Computed values

Task: estimate the GGA-PBEsol result for a neutral vacancy on the iron sublattice (V_Fe) in HfRuFeGa (space group No. 216) (supercell of 32 atoms).
Answer: density of states within about 0.4 eV of the Fermi level 0.890 states/eV per atom, spin polarisation near the Fermi level -41.48 %, net spin moment of the cell 5.133 μB and largest spin moment on one atom 1.844 μB

Q: What does MACE-MPA-0 (machine-learned potential) give for Ni2Co3RuSi4 (space group No. 10)?
A: The formation energy is -0.4 eV per atom.

Task: estimate the rVV10 result for a nanosheet of Bi2S2Te (space group No. 166) (3-layer stack).
Answer: electron affinity 5.3 eV

Q: What does r²SCAN give for a thin film exposing the (100) face of Co2N (dicobalt nitride) (around 8 angstroms thick, outermost cobalt swapped out for iridium)?
A: The work function is 5.3 eV.

Q: What does WC give for YTiCu3Pd3 (space group Pm) (remark: doubtful: it includes the strain energy of another functional's geometry)?
A: The formation energy is -0.4 eV per atom.

Task: estimate the r2SCAN+D3(BJ) result for Ca2MgTe3 (space group No. 71).
Answer: volume 30 Å³ per atom

Task: estimate the r²SCAN result for the (100) surface of UOSe (space group P4/nmm) (5.7 Å film).
Answer: ionization potential 4.4 eV

Q: What does GGA-PBEsol give for In3AlPAs3 (space group Pm)?
A: The theoretical widest gap near the Fermi level is 0.265 eV and the theoretical gap between filled and empty levels is 0.265 eV.

Task: estimate the GAM result for K2TeBr4I2 (space group C2/m) (remark: doubtful: it includes the strain energy of another functional's geometry).
Answer: formation energy -1.0 eV per atom

Task: estimate the HSE12 result for a nanosheet of TiPtSe4 (space group No. 12) (3-layer stack).
Answer: theoretical band gap 1.3 eV

Task: estimate the r²SCAN result for a Ba5Sr4Mg(101) slab (space group No. 123) (film 17.2 angstroms in thickness).
Answer: density of states within about 0.2 eV of the Fermi level 1.499 states/eV per atom

Q: What does HISS+SOC give for cubic Rb3Bi (space group No. 225)?
A: The theoretical smallest direct gap is 0.328 eV.

Task: estimate the r²SCAN result for a substitutional rhodium impurity at the silver site (Rh_Ag) in AgInTe2 (silver indium telluride) (space group No. 122) (1 of 10 replaced).
Answer: lattice constant a 6.500 Å, lattice constant c 12.81 Å, mean distance from the doped site to its 4 nearest neighbours 2.621 Å and change in volume per atom -0.781 %

Task: estimate the HSE06 result for the (010) surface of SrCa3Ge2 (space group Pmc21) (9.0 Å film).
Answer: ionization potential 2.5 eV

Task: estimate the r²SCAN result for Rh3Ni (space group No. 221).
Answer: density of states within about 0.2 eV of the Fermi level 0.905 states/eV per atom, spin polarisation near the Fermi level -31.68 % and largest spin moment on one atom 0.959 μB

Task: estimate the r²SCAN result for ordered Al0.5In0.5N (space group No. 65).
Answer: transverse speed of sound in a polycrystal 3.645 km/s and elastic Debye temperature 511.3 K

Q: What does r²SCAN give for YZrBi (space group No. 139)?
A: The density of states within about 0.4 eV of the Fermi level is 0.910 states/eV per atom.

Task: estimate the rSCAN result for Mg2Ga2AlVS6Se2 (space group No. 8).
Answer: onset of strong absorption (10 per μm) 2.976 eV, reflectance at 589 nm 17.77 %, refractive index at 589 nm 2.454, extinction coefficient at 589 nm 0.083, refractive index at 193 nm 2.440 and extinction coefficient at 193 nm 1.421

Task: estimate the GGA-PBEsol result for Zn6SSe2Te3 (space group No. 156).
Answer: formation energy -0.5 eV per atom

Task: estimate the r²SCAN result for a neutral yttrium-on-aluminum antisite (Y_Al) in YZn2Al2 (space group No. 139) (supercell size: 25 atoms, reference: pure elements).
Answer: formation energy 2.2 eV

Q: What does r2SCAN+D4 give for a substitutional copper impurity at the silicon site (Cu_Si) in Mg2SiO4 (magnesium orthosilicate) (space group No. 227) (1 of 8 replaced)?
A: The substitution energy is 10.0 eV.

Q: What does LDA give for a SrNi2Si(100) slab (space group No. 59) (film 4.0 angstroms in thickness)?
A: The work function is 3.6 eV.

Task: estimate the r2SCAN+SOC result for a TaZn8(100) slab (space group No. 139) (film 4.1 angstroms in thickness).
Answer: density of states within about 0.2 eV of the Fermi level 0.572 states/eV per atom

Task: estimate the GGA-PBEsol result for a substitutional gallium impurity at the zinc site (Ga_Zn) in lithium niobate-type zinc metagermanate (1 of 8 replaced).
Answer: substitution energy 0.1 eV